{"compound": "fluorinated α-Al2O3(0001) with 10.2 F/nm²", "system": "ligand transfer F* + BCl3 → Cl* + BFCl2, which hands Cl to a top Al atom (originally bonded to 2 O and 2 F), 1.37 nm² cell", "method": "r²SCAN+rVV10", "remark": "the starting site has a lower form", "zero-point energy correction to the activation barrier, relative to the adsorbed state [eV]": -0.01, "zero-point vibrational energy correction to the TS energy, with separated reactants as the zero of energy [eV]": 0.01, "ZPVE correction to the adsorption energy before reaction [eV]": 0.02, "zero-point energy correction to the reaction energy, from separated reactants to separated products [eV]": 0.01}
{"compound": "clean GaAs(110)", "system": "reaction PH2C(CH3)3(g) → PHC(CH3)3* + H* (dissociative adsorption; PHC(CH3)3 goes to the As atom and H to the Ga atom) at two top atoms that face each other across a trough (bare Ga and bare As), 1.35 nm² cell", "method": "r²SCAN+rVV10", "ΔZPE‡ (transition state minus adsorbed state) [eV]": -0.08, "ZPE correction to the apparent activation barrier, measured from the separated reactants [eV]": -0.05, "change in zero-point energy on adsorption, before reaction [eV]": 0.03, "ΔE_ZPE of the product state, referenced to the separated reactants [eV]": -0.03}
{"compound": "H-Ge(110) surface with each top Ge atom singly terminated", "system": "etch step (*Ge)(*GeH)2Ge(OH) + H2O(g) + H2O(g) → (*Ge)(*GeH)Ge(OH)2 + *GeH2 + H2O(g) (H2O breaking the Ge-Ge chain bond, with a second H2O as the proton's relay), 1.36 nm² cell", "method": "r²SCAN+rVV10", "ΔZPE‡ (relative to the adsorbed state) [eV]": -0.16, "change in zero-point energy from the separated reactants to the transition state [eV]": 0.04, "ZPE contribution to E_coads of both molecules before reaction [eV]": 0.20, "zero-point energy correction to the reaction energy from separated reactants to separated products [eV]": 0.01}
{"compound": "a-Si3N4 with 4.3 NH2/nm² and 4.3 NH/nm²", "system": "etch step (*N)2(*NH)Si(NH2) + HF(g) + NH3(g) → (*N)2SiF(NH2)···*NH2 + NH3(g) (HF adding across the Si-N back bond (to *NH), with NH3 as the proton's relay), at the Si that starts bonded to N at 1.71, N at 1.71, N at 1.81 and N at 1.85 Å, 1.16 nm² cell", "method": "r²SCAN+rVV10", "remark": "one patch of a glass that a learned potential made; one site of one small amorphous model; other bonds change too; the saddle covers only a later part of the step; the surface is metastable, as it has a lower form", "ΔZPE‡ (relative to the adsorbed state) [eV]": 0.03, "change in zero-point energy from the separated reactants to the transition state [eV]": 0.23}
{"compound": "α-cristobalite SiO2(101) with 4.9 single silanols per nm²", "system": "etch step (*NH)Si(CH3)3 + H2O(g) → *NH2 + Si(CH3)3(OH)(g) (H2O breaking the last Si-N back bond), 1.63 nm² cell", "method": "r²SCAN+rVV10", "ΔZPE‡ (relative to the adsorbed state) [eV]": 0.06, "change in zero-point energy from the separated reactants to the transition state [eV]": 0.16, "change in zero-point energy upon adsorption, before reaction [eV]": 0.1, "zero-point energy correction to the reaction energy from separated reactants to separated products [eV]": 0.01}
{"compound": "bare Cu2O(111)", "system": "reaction ZnEt2 → ZnEt* + Et* (dissociative adsorption), 1.24 nm² cell", "method": "r²SCAN+rVV10", "remark": "the reference surface relaxed to a lower form", "zero-point correction to the barrier height measured from the adsorbed reactants [eV]": -0.04, "ZPE(TS) − ZPE(separated reactants) [eV]": -0.07, "zero-point correction to the energy of reaction, from isolated reactants to the product [eV]": -0.03}
{"compound": "Si(100)-2×1 fully terminated by H–Si–Si–H dimers", "system": "reaction Si-H* + AlMe2Cl → Si-Me* + AlHMeCl (ligand's swap with surface hydrogen), 1.18 nm² cell", "method": "r²SCAN+rVV10", "zero-point correction to the barrier height measured from the adsorbed reactants [eV]": 0.03, "ZPE(TS) − ZPE(separated reactants) [eV]": 0.05, "ZPE contribution to the adsorption energy of the intact reactant [eV]": 0.02, "zero-point energy correction to the reaction energy (separated reactants to separated products) [eV]": 0.00}
{"compound": "Ta(110) with its terrace covered by 0.8 F per nm²", "system": "etch step *TaO + *F → TaOF(g) (the Ta is an adatom, and takes F from the terrace), 1.23 nm² cell", "method": "r²SCAN+rVV10", "ZPVE correction to the reaction barrier [eV]": 0.00, "ZPE(separated products) − ZPE(reactants) [eV]": -0.02}